DFT (r2SCAN) run on tetragonal Ta4N5 in I4/m, molybdenum-for-tantalum substitution, chemical-potential range limited by precipitation of the pure elements or by vacancies forming spontaneously, without other compounds as competing phases (remark: not checked against measurements) finished: solution energy of Mo under Ta-rich conditions, relative to bulk Mo = 1.71 eV, solution energy of Mo under N-rich conditions, relative to bulk Mo = -0.25 eV
hybrid DFT (HSE06) run on N on O's site with added H near the interface of amorphous HfO2 on amorphous InGa3Zn2O8, 0.6 Å into the amorphous InGa3Zn2O8 from interface 1 (remark: one site in one model; a metastable level; the passivant doesn't stay bonded at the defect; this method missed its lab check) finished: E(+1/0) − EV, with EV of amorphous InGa3Zn2O8 = 1.33 eV